Computed values

With scalar-relativistic LDA, we obtain for the isolated neutral Ag–Bi diatomic system (lowest state found, impact parameter b = 0, vs. E_cm) (remark: not checked against measurements) a distance of closest approach (at 300 eV) of 1.021 Å, a distance of closest approach (at 1000 eV) of 0.766 Å and a distance of closest approach (at 3000 eV) of 0.563 Å.
With r2SCAN on r2SCAN+rVV10 geometries, we obtain for an isolated slab with 6 metal-atom layers built from bulk P42/nmc HfO2 in the (001) orientation (indices referred to a 3.6 × 3.6 × 5.2 Å cell, 1 × (2 N substituting for 3 O) per 25 Å² surface cell on each side) (remark: not checked against measurements; the film left that phase as it relaxed, and what it became depends on the search) an excess energy per surface area (mean of both faces, relative to the crystal and free NH3 and H2O at 0 K) of 4.754 J/m², an energy relative to the bulk monoclinic (P21/c) phase and free NH3 and H2O at 0 K of 1404.8 meV per cation, an energy change from the bare film (per 3 O replaced by 2 N, taking up NH3 and giving off H2O, negative if favorable) of 5.186 eV and a magnitude of the difference between its faces' vacuum levels of 0.00 eV.
Calculations on Cu migration by the vacancy mechanism in TaSi2 [P6222] (on Ta's site, paired with a vacancy of Ta, rich limits set by the pure elements or spontaneous vacancies, ignoring other compounds) with PBEsol on r2SCAN geometries (remark: the same calculation in r2SCAN missed its lab check; an upper bound; diffusion in real samples may be far faster) yield an activation energy of diffusion with equilibrium vacancies (Ta-rich) of 8.55 eV and an activation energy of diffusion with equilibrium vacancies (Si-rich) of 6.80 eV.
With PBEsol ΔSCF on r2SCAN+rVV10 geometries, we obtain for an N atom (in C5H15N2Si; bonded to 2 C and Si) of reacted SiMe2(NMe2)2 (split into C5H15N2Si (on Mo) and CH3 (on Mo)) on pristine molybdenum (110) substrate (θ = 0.89 nm⁻²) (remark: not checked against measurements; other products may be lower; the hole is probably overscreened in this small cell) a core-level N 1s binding-energy shift (relative to N bonded to 2 C and Si in gaseous SiMe2(NMe2)2, after adding the adsorbate-free surface's work function) of -0.48 eV.
With rev-vdW-DF2, we obtain for the decomposition of surface-bound AlH2Cl to surface-bound AlHCl and hydrogen adatom on W(110) (remark: this method puts whole depositions too far uphill) a reaction energy (each species adsorbed separately) of -0.17 eV.
Calculations on the CH3C(C)CC(CH)CH3* fragmentation step giving CH3C(C)CH* + CH3CC* on an Ru(10-11) slab with RPBE//rev-vdW-DF2 yield an activation barrier from the adsorbed reactant of 0.91 eV.
With r2SCAN+rVV10, we obtain for the band of the Si-O stretch of OH bonded to Hf and Si (mixed with the motion of the slab's own bonds; one mode per cell) at the reacting site after the step O-HfCl3* + H2O → O-HfCl2(OH)* + HCl (earlier: HfCl4 binds at O-H and loses Cl as HCl) on (101)-oriented alpha-cristobalite SiO2 with 4.9 Q3 Si-OH surface sites per nm² (cell area 1.6 nm²) (remark: such values missed their lab check in r2SCAN+rVV10; the product may have lower forms) a harmonic wavenumber of 836 cm-1.
With DFT-r2SCAN, we obtain for the Ir(111)/Si-terminated 3C-SiC(111) coincidence interface containing O (area per solute 0.77 nm², supercell with 4:3 surface cells, rotation angle 30°, in-plane strains in SiC of 1.9% and 1.9%) (remark: not checked against measurements; an idealized interface, with no sites tried inside the SiC; the conductor would break within itself first) a free-surface segregation energy from a substitutional site in bulk Ir (negative if bound) (solute on the Ir fracture surface) of -3.75 eV.